At the r2SCAN+rVV10 level, the reaction O-[C3H9Si]* + Ru(acac)3 → O-Ru(acac)2* + [C3H9Si]acac (Ru(acac)3 = tris(acetylacetonato)ruthenium) at a full inhibitor layer of (dimethylamino)trimethylsilane (bound by SiMe3(NMe2) + H* → SiC3H9* + C2H7N; 0.7 per nm²) on methylated amorphous SiO2 (a model of SiOCH), with 2.8 Si-CH3 and 1.4 OH per nm² (1.45 nm² cell) (remark: not checked against measurements; a higher saddle may lie on the way; crowded by its periodic images; from a constrained structure, not a true saddle; one patch of a glass that a learned potential made; the slab may have a lower form) shows an Ea from the adsorbed state of 2.78 eV.

At the transition-state theory on RPBE with r2SCAN+rVV10's prefactor level, an adsorbed W monomer on Cu(100) stretched biaxially by 3% (remark: not checked against measurements; the adatom is metastable, as it's lower once it enters or rearranges the surface; functionals disagree on its spin) shows a jump rate per path along the easiest diffusion direction at 25 °C of 3.1 s⁻¹, a jump rate per path along the easiest diffusion direction at 100 °C of 750 s⁻¹, a jump rate per path along the easiest diffusion direction at 250 °C of 390000 s⁻¹ and a jump rate per path along the easiest diffusion direction at 400 °C of 1.3e+07 s⁻¹.

According to PBEsol on r2SCAN+rVV10 geometries, a free-standing (110) slab of cubic (Fm-3m) HfO2 with 5 cation layers (adsorbates: none, symmetry: constrained) (remark: not checked against measurements; keeps its phase only while its symmetry is held) has a specific surface energy (mean of both faces) of 1.6 J m-2, an E − E(bulk monoclinic P21/c) of 929.0 meV per cation and an absolute difference in E_vac between the top and bottom surfaces of 0.00 eV.

According to DFT (r2SCAN), an O atom (bonded to 3 In and 1 Zn at 2.03 to 2.21 Å) in amorphous indium-zinc oxide (5:1 In:Zn) (defect-free, melt-quenched sample 1) (remark: such values missed their lab check; a learned potential made the glass; the sign means little, as η is near 1) has an oxygen-17 quadrupolar coupling C_Q of 2.04 MHz and a quadrupolar asymmetry of 0.91.

At the CCSD(T)//ωB97X-D3(BJ) level, the gas-phase ion-pair formation e⁻ + GeHMe3 → GeHMe2⁺ + CH3⁻ + e⁻ (remark: not checked against measurements) shows an Eth (thermochemical, 0 K) of 10.16 eV.

At the DFT (PBEsol) level, diffusion of the Al vacancy along the coincidence interface of NiAl(110) with Ru(0001) (surface cell ratio 8:15, misorientation 30°, Ru strain ε1 = -0.2%, ε2 = -2.2%) (remark: the same calculation in r2SCAN missed its lab check; an idealized interface) shows a point-defect segregation energy from bulk NiAl (negative if exothermic) of -0.41 eV.

According to r2SCAN+rVV10, non-polar orthorhombic (Pbcn) HfO2 with Zr on 25% of the cation sites, with the dopants filling adjacent cation planes in turn, normal to the polar phase's c axis (relaxed lattice, Hf24Zr8O64 simulation cell) has an effective coordination number of Zr of 5.8, a mean interatomic distance from Zr to its bonded neighbors of 2.095 angstrom, an effective coordination number of Hf of 5.9, a mean interatomic distance from Hf to its bonded neighbors of 2.082 angstrom, an effective coordination number of O of 2.9 and a mean interatomic distance from O to its bonded neighbors of 2.085 angstrom.

At the LC-ωPBE-D3(BJ)/SMD//B3LYP-D4 level, the Si(NH2)2F-NHSiH3 + H3O⁺ acid hydrolysis reaction in water (Si–N cleavage, silicon nitride cluster model) (with 6 extra explicit water molecules and 1 M etchant, via an associative route) (remark: this method missed its lab check; probably overstates the barrier, as another protonated group would leave first; ωB97M-V's Si-N barriers are far below those from measured etch rates) shows a maximum Gibbs energy rise from the reactants or any minimum to a later transition state at 25 °C of 26.3 kJ/mol and a log10 of the Eyring rate constant per bond (s⁻¹) at 25 °C and 1 M etchant of 8.2.

According to r2SCAN+rVV10, rutile TiO2 with 2 Pb for Ti and 2 O vacancies in 8 formula units (lowest arrangement found, stress-free, space group Cm) (remark: not checked against measurements; the rutile cell is probably only metastable; the rutile cell is partly reconstructed) has a VBM O fraction of 0.74, a VBM Pb fraction of 0.20, a VBM Ti fraction of 0.05, a fraction of Ti character at the bottom of the conduction band of 0.82, a fraction of O character at the bottom of the conduction band of 0.09 and a fraction of Pb character at the bottom of the conduction band of 0.09.

According to DFT (r2SCAN), oxygen interstitial (O_i) in amorphous In-Zn oxide with In:Zn = 1:1 (at a site where it rests at charge 0 as a peroxide ion, with O bonded to Zn at 1.97 Å, In at 2.33 Å, In at 2.40 Å, and O bonded to In at 2.17 Å, Zn at 2.35 Å, In at 2.38 Å) (remark: a learned potential made the glass; not checked against measurements, and a related check on crystals missed; a single hole may be bound too weakly; one site in one model) has a (-/0) defect level below the bottom of the conduction band of 0.28 eV, a (2-/-) defect level below the bottom of the conduction band of 0.41 eV, an acceptor ionization energy (-/0) of 0.63 eV and a (2-/-) defect level above the top of the valence band of 0.50 eV.

At the r2SCAN+rVV10 level, the band of the antisymmetric Mo-O stretch of O bonded to Mo (one mode per cell) at the reacting site after the step Si-H* + MoO2Cl2 → Si-MoO2Cl* + HCl on Si(111) with a full monolayer of H in on-top sites (simulation cell of 1.2 nm²) (remark: not checked against measurements; this method's intensities are noisy on Si and Ge, and weak ones by twofold or more; the product may have lower forms) shows an IR intensity per cell with the field normal to the surface of 0.0 km/mol.

At the RPBE at r2SCAN's lattice level, C incorporated on the O sublattice complexed with C incorporated on the O sublattice (C_O–C_O) in cubic In2O3 (charge +2, C2 symmetry, local vibrational mode: the only one, mainly a stretch of C-C) (remark: its lab check passed, but had no case like this) shows a harmonic frequency ω of 1809 cm-1.

At the rev-vdW-DF2 level, an adlayer of TiCp on Si-terminated C49-TiSi2(021) (axes a < c < b) (A = 1.36 nm²) shows a work function for an areal density of 0.7 adsorbates per nm² of 4.55 eV, a Bader net charge per adsorbed species (mean) at 0.7/nm² of 0.80 e, a work function for an areal density of 1.5 adsorbates per nm² of 4.34 eV, a Bader net charge per adsorbed species (mean) at 1.5/nm² of 0.77 e, a work function for an areal density of 2.2 adsorbates per nm² of 4.21 eV and a Bader net charge per adsorbed species (mean) at 2.2/nm² of 0.73 e.

According to RPBE + transition-state theory with a kT/h prefactor, an N dangling bond (backed by two Si) near the interface of nitrided SiO2 on Si0.75Ge0.25(110) strained to Si (0.3 Å into the amorphous SiO2 from interface 2, total charge 0, reaction: N• + H2 → N-H + H) (remark: one path at one site in one model; the released atom ends up bonded, not free; the reactants have a lower arrangement; not checked against measurements) has a log10(kf/s⁻¹) with zero-point energy correction at 125 °C of 4.8 and a log10(kf/s⁻¹) with zero-point energy correction at 400 °C of 8.3.

At the rev-vdW-DF2 level, cyclo[CH(O)CHCHCHCHCH] adsorbed on Mo(321) (remark: this method missed its lab check) shows a reaction energy to form it from the gases H2O, CH4 and H2 of 3.64 eV.

At the r2SCAN+rVV10 level, polar orthorhombic Hf0.5Zr0.5O2 containing Sn on 6.25% of cation sites and uncompensated V_O on 3.12% of O sites (0 GPa, Hf15Zr15Sn2O62 quasirandom supercell, single configuration) shows a Born effective charge Z* of Sn (average) of 3.40 e, a Born effective charge Z* of Hf (average) of 5.27 e, a Born effective charge Z* of Zr (average) of 5.35 e and a Born effective charge Z* of O (average) of -2.68 e.

At the LAK on r2SCAN geometries level, an O atom (bonded to 2 In and 1 Zn; 1.73 Å from the defect) at interstitial H (charge -1; as a hydroxyl; nearest metals Zn at 2.6 Å, In at 2.6 Å, In at 2.7 Å, Ga at 3.0 Å and In at 3.4 Å) in amorphous InGaZnO4 (cooled at 270 K/ps) (remark: such values missed their lab check; a learned potential made the glass; metals trap two of the electrons, and in HSE06 such forms are almost never as stable as charge +1) shows an oxygen-17 quadrupolar coupling C_Q of 2.92 MHz.

According to RPBE, the Σ3 (112)[1-10] symmetric tilt grain boundary in fcc Ag (remark: not checked against measurements; a lower structure may exist; the work of separation may be too high; may depend on the cell's size) has a work of separation of the interface of 1.00 J m-2.

According to DFT (r2SCAN), one F atom replacing one O atom in amorphous In-Ga-Zn oxide (In:Ga:Zn atomic ratio 5:1:3) (n-type limit (EF at the CBM), chemical potentials set by ½F2 and ½O2, original first shell of the O site: Zn at 2.10 Å, In at 2.10, 2.12 and 2.33 Å) (remark: a learned potential made the glass; not checked against measurements; one site in one model; in a larger cell the conduction band may take its electrons; the ion has left its site, so it's more like an interstitial near a neutral vacancy) has an E_f (q = -1) of 0.72 eV.

According to detailed balance with unit sticking on RPBE//rev-vdW-DF2, RhCl(PF3)2 adsorbed on Rh(111) (remark: the same calculation in rev-vdW-DF2 missed its lab check on binding energies) has a log10(k_des/s⁻¹) at 200 °C of 3.2, a log10(k_des/s⁻¹) at 300 °C of 5.8 and a log10(k_des/s⁻¹) at 400 °C of 7.6.

According to ωB97X-D3(BJ), the transition state of the gas-phase reaction Si(CH3)2(N(CH3)2)2 + Si(NH2)4 → Si(CH3)2(N(CH3)2)(NHSi(NH2)3) + HN(CH3)2 (singlet path; second reactant: a molecular model of an amino group; surface modeled: silicon nitride) has a length of the forming H–N bond of 1.10 angstrom and a Mayer bond order between the bond-forming H and N atoms of 0.72.

According to transition-state theory on r2SCAN+rVV10, the reaction Si-CH3 + NH3 → Si-NH2 + CH4 of one molecule with one Si-CH3 bond in organosilicate glass (SiCOH) with two methyl groups to three Si (modelled as Si27C18O45H54) (at one 1.84 Å bond picked as typical, with the attacked Si bonded to 3 O and 1 C, and the leaving C to 3 H and 1 Si at angles of 109°, 111° and 113° to the bond) (remark: not checked against measurements; the glass is a bond-switching model; no tunnelling or back reaction) has a log₁₀ A (pre-exponential factor A in s⁻¹, with zero-point correction, 25 °C) of 14.0, a log10(k/s⁻¹) at 400 °C, with the molecule already next to the bond of -6.4, a log10 per-bond rate (s⁻¹, equilibrated with 1 bar of gas, 400 °C) of -10.9, a log₁₀ A (pre-exponential factor A in s⁻¹, with zero-point correction, 400 °C) of 12.7, a log10(k/s⁻¹) at 900 °C, with the molecule already next to the bond of 1.3 and a log10 per-bond rate (s⁻¹, equilibrated with 1 bar of gas, 900 °C) of -3.6.

At the PBEsol + Boltzmann transport with a constant mean free path level, hexagonal Sc5Sn3 in P6_3/mcm (geometry optimized at the r²SCAN level) (remark: the same calculation in r2SCAN missed its lab check; a component's sign depends on the scattering that is assumed) shows a weak-field ordinary Hall coefficient at 295 K with the magnetic field along the a axis of -6.59 ×10⁻¹⁰ m³/C, a low-field ordinary Hall coefficient RH at 295 K for B ∥ c of -5.34 ×10⁻¹⁰ m³/C and a directionally averaged low-field Hall coefficient R0 at T = 295 K of -6.17 ×10⁻¹⁰ m³/C.

According to RPBE//rev-vdW-DF2, CH3CH2C* → CH3CHC* + H* on Ru/Si-terminated RuSi(110) with the CsCl structure (remark: not checked against measurements) has a reaction energy with each species adsorbed separately of 0.14 eV.